Computed values

We ran LAK on r2SCAN geometries on an O atom (bonded to 1 In, 1 Ga and 2 Zn at 1.83 to 2.61 Å) in amorphous InGaZnO4 (a-InGaZnO4) (defect-free, quenched sample 7) (remark: such values missed their lab check; a learned potential made the glass) and found that its quadrupole coupling C_Q of ¹⁷O is -3.56 MHz.